Calculated properties

Q: What does r2SCAN meta-GGA give for a Ga atom (bonded to 5 O; 3.70 Å from the defect) at an O vacancy holding two H (charge +2; as one H on metal and a hydroxyl; the missing O was bonded to 3 Ga; nearest metals Ga at 1.8 Å, Ga at 1.9 Å, Ga at 2.3 Å, Ga at 3.0 Å and Ga at 3.7 Å) in am-Ga2O3 (remark: such values missed their lab check; a learned potential made the glass; the sign means little, as η is near 1)?
A: The ⁷¹Ga C_Q is 16.8 MHz and the quadrupolar asymmetry parameter η_Q is 0.97.

Q: What does r2SCAN+rVV10 give for the ligand transfer F* + SiHCl(CH3)2 → Cl* + SiHF(CH3)2, which hands Cl to a top Ga atom (originally bonded to 5 F) on amorphous GaF3 (a-GaF3) (periodic surface cell, 1.39 nm² in area) (remark: this method missed its lab check on barriers; a more strongly bound state lies off this path; one site of one small amorphous model)?
A: The effective activation energy E_a,eff (largest uphill climb from any state to a later one, desorption included) is 0.56 eV.

Q: What does HSE06 hybrid DFT give for interstitial Au in zinc-blende CdTe (space group F-43m) (with the pure elements as reservoirs) (remark: a lower state may be missing; not checked against measurements)?
A: The defect formation enthalpy with the Fermi energy at midgap is 1.03 eV, the stable charge state q at midgap E_F is 1 e and the formation energy at the VBM for charge state +1 is 0.25 eV.

Task: estimate the r2SCAN meta-GGA result for an extra Ni atom in amorphous SiOₓ with x = 1.75 (charge +3, mean over cells' lowest sites) (remark: this method missed its lab check; the glass is a bond-switching model; charge or spin leaves the guest in some cells; an electronic state is unsure).
Answer: minimum interatomic distance to Ni 1.95 angstrom

Q: What does DD-PBE0 on HSE06 geometries give for a Pt interstitial in 4H-SiC (4H polytype, charge +1, spin 1/2, about C1 symmetry, nucleus: Pt with 3 C at 1.93 to 2.18 Å and 4 Si at 2.14 to 2.53 Å, part of the defect, 1.93 Å from the atom with the most spin) (remark: transition-metal guests' couplings missed their lab check; much of the isotropic part may be the PAW potential's error; the orbital term is left out, and may be large)?
A: The average of the three principal values of the ¹⁹⁵Pt hyperfine tensor is -382 MHz.

Q: What does r2SCAN ΔSCF on HSE06 geometries give for a Si atom (bonded to 2 O at 1.64 to 1.67 Å and 2 Si at 2.34 to 2.39 Å; bonded to the added O; 0.4 Å into the Si0.75Ge0.25 from the Si0.75Ge0.25/SiO2 interface at the channel's upper face) at an O vacancy with added H and OH (charge 0; 0.2 Å into the amorphous SiO2 from the Si0.75Ge0.25/SiO2 interface at the channel's upper face) in a stack of HfO2/SiO2 bilayer on (001)-oriented Si0.75Ge0.25 epitaxially strained to the Si lattice (remark: atoms' shifts narrowly missed their lab check; one small model of the interface; the alloy is an ordered stand-in; the frozen core made Si's shifts 12% too large in test molecules)?
A: The XPS binding-energy shift of Si 2p from the same atom's defect-free value is 0.10 eV.

Task: estimate the rev-vdW-DF2 on r2SCAN+rVV10 geometries result for the reaction Si-C + H2S → Si-SH + H-C of one molecule with one Si-C bond in amorphous hydrogenated silicon carbide (a-SiC:H) containing 42 at.% hydrogen (Si40C44H60 model) (minimum from a search over such bonds) (remark: barely checked against measurements; the glass is a bond-switching model; probably about 0.2 eV too low, to judge by coupled cluster on molecules).
Answer: energy of the transition state with respect to the separated reactants (free molecule and glass) 1.34 eV

Task: estimate the r2SCAN meta-GGA result for S on a lattice site in Ru (space group P63/mmc, #194) (96-atom host supercell) (remark: not checked against measurements).
Answer: energetic preference for this site over interstitial S (any removed host atom referenced to the bulk) 2.09 eV

Q: What does r2SCAN meta-GGA give for ordered Mn-for-In substitution (1 per 8 In sites) in InP (space group F-43m, #216) (neutral In7MnP8 supercell, space group F-43m, uniaxial tension along [111], all other stress components relaxed)?
A: The dilatation at 15% applied strain in tension is 9.0 %, the dilatation at 17.5% applied strain in tension is 11.2 %, the dilatation at 20% applied strain in tension is 13.7 % and the dilatation at 22.5% applied strain in tension is 16.8 %.

Q: What does harmonic transition-state theory on RPBE//rev-vdW-DF2 give for the reaction Ir(MeCp)(cod)* → Ir(cod)* + (MeCp)* on Ir(111) precovered with 5.0 O per nm² (1.61 nm² cell, cod: 1,5-cyclooctadiene) (remark: the barrier may be too high, as the path starts above the reactants' lowest state; the saddle is mainly another motion than the bond's breaking; may be too fast, as any rise to the separated fragments isn't counted; the reactant is unbound in this method, so this means little)?
A: The log10 of the forward rate constant in s⁻¹ at 200 °C is -6.0, the log10 of the forward rate constant in s⁻¹ at 300 °C is -2.6 and the log10 of the forward rate constant in s⁻¹ at 400 °C is -0.2.

Task: estimate the binary-encounter-Bethe (BEB) theory on G0W0 levels//ωB97X-D3(BJ) result for gaseous SbHMe2 (name: hydridodimethylantimony) (remark: this method missed its lab check).
Answer: peak electron-impact TICS 12.0 Å²

Q: What does GGA-PBEsol give for La-substituted polar orthorhombic Hf0.5Zr0.5O2 with La on 12.5% of cation sites and 3.12% of the O sites vacant to compensate it ((001) thin film, in-plane biaxial strain 0%, one Hf14Zr14La4O62 quasirandom supercell, homogeneous ferroelectric switching along the Pbcm path in which O²⁻ penetrates the cation planes) (remark: the same calculation in r2SCAN+rVV10 missed its lab check; includes an atom's hop to another site; real films switch at far lower fields)?
A: The intrinsic coercive field from the maximum slope of the switching path, forward is 17.9 MV/cm and the intrinsic coercive field from the maximum slope of the switching path, backward is 30.7 MV/cm.

Q: What does r2SCAN+rVV10 give for the reaction H* + H* → H2(g) (recombinative desorption) at neighbouring atoms of two dimers in one row (Si-H and Si-H) on H-covered Si0.25Ge0.75(001)-2×1, strained to the lattice of Si (−3.0%) (simulation box cross-sectional area: 2.36 nm2) (remark: one random arrangement of the alloy)?
A: The ZPE correction to E_a is -0.10 eV and the ZPE correction to the reaction energy, to the separated products is -0.16 eV.

Task: estimate the LAK on r2SCAN geometries result for BAs (F-43m) with Si on 6.25% of the B sites (2.3×10²¹ cm⁻³) (periodic array of neutral dopants, at the undoped r2SCAN lattice, no spin-orbit coupling) (remark: the same calculation in HSE06 missed its lab check).
Answer: rigid-band conductivity effective mass of the pure host at the same free-electron density 0.419 m_0 and bare plasma frequency ω_p of the pristine host under rigid-band n-type doping to the same carrier density 2.74 eV

Task: estimate the HSE06 hybrid DFT result for a Ga vacancy with added H near the interface of Al2O3 on GaN(0001) (0.8 Å into the GaN from interface 1, the Ga face, (0001), of GaN against Al2O3) (remark: one site in one model).
Answer: M_tot (spin) for charge state +2 2 μ_B, shortest bond length of the H atom, to N, charge state +2 1.021 angstrom, net atomic charge on the H atom from IAO population analysis, charge state +2 0.32 e and Hirshfeld spin on the main spin-bearing atom, N, q = +2 0.93 μ_B

Task: estimate the PBEsol on rescaled r2SCAN geometries result for interstitial F in NiSi2 (space group Fm-3m) (under 1 bar each of HF and H2, if no compound forms) (remark: not checked against measurements).
Answer: log₁₀ c_eq (dissolved F atoms per host atom, T = 100 °C) -34.2, log₁₀ c_eq (dissolved F atoms per host atom, T = 400 °C) -21.0 and log₁₀ c_eq (dissolved F atoms per host atom, T = 800 °C) -14.8

Task: estimate the RPBE//r2SCAN+rVV10 result for the etch step *Ga + *AsH + HF(g) + H2O(g) → *Ga-F + *AsH-H + H2O(g) (HF splitting its H-F bond over Ga and AsH, with H2O as the proton's relay) on GaAs(100)-(2×2), ending in As dimers with one H each (periodic surface cell, 1.28 nm² in area) (remark: not checked against measurements).
Answer: ΔE_co-ads of the two molecules prior to reaction (negative means binding) -0.35 eV, ΔE_rxn (separated reactants → separated products) -0.09 eV, final-state energy before desorption, relative to the separated reactants 0.31 eV and reaction energy of the product desorption step -0.40 eV

Task: estimate the r2SCAN on HSE06 geometries result for a Li substitutional on Zr in baddeleyite (ZrO2) (q = -2, S = 1/2, approximately C1 symmetry) (remark: this charge is never the stable one).
Answer: total net spin on lithium atoms 0.00 electrons, total net spin on oxygen atoms 1.04 electrons and total net spin on zirconium atoms -0.04 electrons

Task: estimate the HSE06 on r2SCAN geometries result for c-Si (Fd-3m) containing 1.5×10²¹ Mn atoms per cm³ on lattice sites (3.12 at.%) (neutral dopants in a periodic supercell, undoped r2SCAN lattice parameters, without SOC) (remark: not checked against measurements).
Answer: calculated band gap of the pristine host 1.142 eV

Q: What does r2SCAN meta-GGA give for wurtzite CdSe, space group P6₃mc (No. 186), doped with Ga at 2.78% of the Cd sites (4.9×10^20 cm^-3) (periodic dopant array, charge state q = 0, cell fixed to the undoped r2SCAN+rVV10 lattice, no SOC) (remark: not checked against measurements)?
A: The VBM energy of the doped crystal relative to the pristine VBM, after alignment at the host cores is -0.035 eV, the spectral weight retained by the valence band edge is 95 %, the Ga share of the VB edge is 0.1 %, the E_C(doped) − E_C(undoped) with the host cores aligned is -0.118 eV, the spectral weight retained by the conduction band edge is 95 % and the Ga share of the CB edge is 4.5 %.

Q: What does r2SCAN molecular dynamics give for one impact of a neutral 25 eV Ar atom on α-cristobalite SiO2 (101) with 4.9 Q3 silanols per nm² (incidence along the surface normal, impact parameter 0.60 Å with respect to H at height 0.1 Å and 1.31 Å with respect to O at depth 0.3 Å, surface temperature 0 K, depth counted downward from the top host atom) (remark: the total energy wasn't well conserved; one trajectory, not a mean)?
A: The potential energy gained by the system at time 33.9 fs is 4.57 eV, the potential energy gained by the system at time 42.4 fs is 7.46 eV, the potential energy gained by the system at time 63.4 fs is 12.69 eV, the potential energy gained by the system at time 94.3 fs is 13.26 eV, the potential energy gained by the system at time 137.4 fs is 12.88 eV and the potential energy gained by the system at time 218 fs is 9.99 eV.

Q: What does r2SCAN molecular dynamics give for a PKA on the O sublattice of Si2N2O (sinoite lattice with c < b < a, 2-fold Si-coordinated site, cell size 200 atoms, temperature 0 K, [-0.15 1 0.99] knock-on, 64° off the vector to a bonded neighbour, O atom 3.3 Å ahead with a lateral offset of 0.7 Å, one simulation with 15.7 eV transferred to the struck atom)?
A: The recoil atom kinetic energy after 28.48 fs is 1.44 eV, the recoil atom kinetic energy after 41.82 fs is 0.76 eV, the recoil atom kinetic energy after 62.89 fs is 0.25 eV, the recoil atom kinetic energy after 93.68 fs is 0.08 eV, the recoil atom kinetic energy after 138.55 fs is 0.05 eV and the recoil atom kinetic energy after 209.64 fs is 0.15 eV.

Task: estimate the r2SCAN+rVV10 result for a 5-layer stack of InSe in AbbA CaaC AbbA BccB CaaC stacking (stacking notation starts at the bottom, capitals mark anions).
Answer: out-of-plane distance between the interfacial atomic planes of layers 1 and 2 from the bottom 3.123 angstrom, out-of-plane distance between the interfacial atomic planes of layers 2 and 3 from the bottom 3.111 angstrom, out-of-plane distance between the interfacial atomic planes of layers 3 and 4 from the bottom 3.111 angstrom and out-of-plane distance between the interfacial atomic planes of layers 4 and 5 from the bottom 3.121 angstrom

Q: What does r2SCAN molecular dynamics give for one impact of a neutral 25 eV Xe atom on initially bare Si(100), with buckled dimers (p(2×2)), after adding 10.2 Cl per nm² (incident along the normal, aimed at a point 0.1 Å from the highest Si atom, on a line that passes 1.85 Å from Cl 1.0 Å above the top and 0.10 Å from Si at the top, slab at 0 K, depths below the host's highest atom, negative above it) (remark: one trajectory, not a mean)?
A: The r(projectile–nearest atom) at t = 1.3 fs is 4.06 angstrom, the r(projectile–nearest atom) at t = 11.6 fs is 3.52 angstrom, the r(projectile–nearest atom) at t = 22.3 fs is 3.00 angstrom, the r(projectile–nearest atom) at t = 33.5 fs is 2.60 angstrom, the r(projectile–nearest atom) at t = 46 fs is 2.19 angstrom and the r(projectile–nearest atom) at t = 51.9 fs is 2.04 angstrom.

Q: What does r2SCAN on r2SCAN+rVV10 geometries give for an N atom (in C8H20N2OTa; bonded to C and Ta; accepting an H bond from O) of the adsorbed product of the step O-Ta(NtBu)(NEt2)2* + H2O → O-Ta(NtBu)(NEt2)(OH)* + HNEt2 (earlier: Ta(NtBu)(NEt2)3 binds at O-H and loses NEt2 as HNEt2) on (0001) face of hexagonal-phase La2O3 after hydroxylation, with OH at an areal density of 10.0 nm⁻² (coverage = 0.83/nm2) (remark: one of several forms of this termination; the surface is metastable, as it has a lower form; the product may have lower forms; a little less sure, as it converged slowly)?
A: The QTAIM charge of N in the presence of the core hole, including the hole's charge is -1.19 e and the ΔN_Bader of the adsorbate (core-hole state minus ground state, overestimates charge transfer) is 0.24.

Q: What does r2SCAN meta-GGA give for the Al self-interstitial in α-Al2O3 (space group R-3c, #167) (spin magnetic moments of 1 and 0 μB in charge states +2 and +1, respectively) (remark: one charge is never the lowest (negative U); such energies were too low in their lab check)?
A: The Franck-Condon photoionization energy for electron release from charge +1 is 3.45 eV, the E_em for hole capture at q = +1 (vertical, if radiative) is 3.70 eV and the Franck-Condon photoionization energy for hole release from charge +2 is 7.12 eV.

Task: estimate the GGA-PBEsol result for perovskite SrZrO3:Al,F (1 Al_Zr + 1 F_O per 8 f.u.) (relaxed to zero stress, lowest-energy configuration sampled, SG P1) (remark: not checked against measurements).
Answer: lowest zone-centre optical mode frequency (40-atom cell, LO–TO splitting neglected) 65 cm-1 and highest optical phonon frequency at q = 0 (40-atom cell, no non-analytical correction) 793 cm-1

Task: estimate the RPBE on r2SCAN+rVV10 geometries result for single V atom on unsupported 1H-phase MoSe2 monolayer with one substitutional O at an upper-face Se site (remark: not checked against measurements; assumes that the spin changes freely; a lower state that displaces an atom of the sheet isn't counted).
Answer: through-sheet diffusion barrier from the deepest site 1.84 eV

Q: What does r2SCAN meta-GGA give for an In atom (bonded to 6 O; 3.93 Å from the defect) at interstitial H (charge -1; as a hydroxyl; nearest metals Ga at 2.4 Å, Ga at 2.5 Å, Zn at 2.5 Å, In at 2.7 Å and In at 2.7 Å) in amorphous phase of In-Ga-Zn-O with 3:2:1 cation stoichiometry (remark: such values missed their lab check, which had only other elements; a learned potential made the glass; it may ionize in a larger cell; metals trap two of the electrons, and in HSE06 such forms are almost never as stable as charge +1)?
A: The ¹¹⁵In C_Q is 110 MHz and the quadrupolar asymmetry parameter η_Q is 0.55.

Task: estimate the r2SCAN+rVV10 result for SrTiO3(001) (tetragonal, TiO2-terminated), bare before adsorption of 7.4 HCl per nm² (periodic surface cell, 1.21 nm² in area) (remark: a rebuilt layer, which a real surface needn't reach).
Answer: modification-induced vacuum level shift, measured against the potential deep inside the slab 0.92 eV

Task: estimate the result of a mean-field microkinetic model on rev-vdW-DF2 (worse than guessing on published processes) for a thermal NiCl2·TMEDA/SiH2Cl2 ALD process for NiSi on the Ni,Si-terminated (010) face of NiSi, with lattice axes chosen so that b < a < c (doses: 10 Pa for 2 s then 100 Pa for 10 s, with 5 s purges, tmeda: tetramethylethylenediamine) (remark: this model missed its lab check; growth from the precursor alone may be false; the model has no sink for the precursor's carbon, so any that stays limits growth; some by-products' volatility is assumed; saturation is unsure, as dense layers rebuild the surface; a dose's limit may be the assumed depth at some temperatures).
Answer: ALD window start temperature (temperature scan 50 to 400 °C) 50 °C

Q: What does ωB97M-V//r2SCAN+rVV10 give for the reaction Ga(CH3)3(g) + H* → Ga(CH3)2* + CH4(g) (exchange with a surface group; the molecule's C atom bonds to the surface group's H atom, and the rest of the molecule stays on the surface) at a surface N atom on InN(000-1):H (H on 3 of every 4 surface atoms, 1.30 nm² slab cell) (remark: not checked against measurements)?
A: The adsorption energy prior to reaction, negative for binding is -1.94 eV, the ΔE_rxn from the separated reactants to the separated products is -0.75 eV, the product-complex energy relative to the separated reactants (products adsorbed, not yet desorbed) is -0.97 eV and the E_des (product) is 0.22 eV.